Calculated properties

Within PBEsol+D3(BJ), ZnCdN₁₂ (No. 1) (remark: doubtful: it includes the strain energy of another functional's geometry) is found to have an energy relative to the composition-weighted average of ZnN₆ and CdN₆ in their C2 forms of 7.274 meV/atom.